## Ta3VCo2 (space group Fmm2, No. 42)
r2SCAN results
crystal density: 13.46 g/cm3
mean nearest-neighbor separation: 2.520 Å
unit-cell edge length a: 4.904 Å
length of lattice vector b: 8.469 Å
lattice parameter c: 8.456 Å
average distance d_avg from Ta to the 15 nearest atoms: 2.927 Å

## Mg2BiAsO6 (space group Cmcm, No. 63), phosphorus dopant on an oxygen site (PO) (3-fold site), 8.33% P
LDA results
remark: doubtful: the k-mesh, or the interpolation on it, may be too coarse
net spin magnetic moment per cell: 0.500 Bohr magnetons
largest local spin magnetic moment μ_spin: 0.395 Bohr magnetons

## VSnS4 (space group P21/c, No. 14), (001) face, 12.4 Å film
r2SCAN results
remark: doubtful
surface formation energy: 0.22 J/m^2

## Mg2ZrPt3 (space group P4/mmm, No. 123)
revTPSS results
mean density of states in a window of roughly ±0.4 eV centred on EF: 0.490 states/eV per atom

## CsMnAs (space group P4/nmm, No. 129), antimony dopant on a manganese site (SbMn), 1 in 8
PBEsol results
average of the 4 shortest interatomic distances from the doping site: 2.776 Å

## IrNi6Cu (space group P4/mmm)
r2SCAN results
mean density of states in a window of roughly ±0.4 eV centred on EF: 1.030 states/eV per atom
spin polarization near the Fermi level: -47.91 %
largest local spin magnetic moment μ_spin: 0.874 Bohr magnetons

## ZnO (zinc(II) oxide) (space group R3m, No. 160)
DD-r2SCANH results
computed largest spacing between adjacent energy levels near the Fermi level: 3.233 eV
computed highest occupied to lowest unoccupied eigenvalue gap: 3.233 eV
lab value: ZnO (wurtzite, P63mc): band gap 3.2 eV

## LaPdBi2 (space group P4/nmm, No. 129)
r2SCAN+SOC results
average volume per atom: 27.5 Å³ per atom

## Pt2Si3 (space group P63/mmc, No. 194)
OFR2 results
mean density of states in a window of roughly ±0.4 eV centred on EF: 0.281 states/eV per atom

## Ga4AlN2P3, (11-20) thin film, about 7 Å thick (on the ordered crystal's own axes), with Sb for the outermost P
r2SCAN results
computed bandgap: 1.47 eV

## Sc3TeSe (space group P21/m, No. 11)
PBEsol results
mean density of states in a window of roughly ±0.2 eV centred on EF: 0.941 states/eV per atom

## PdNiIn4 (space group Fmmm, No. 69), neutral interstitial indium (In_i), 24-atom cell, from the pure elements
r2SCAN results
energy of formation: 1.52 eV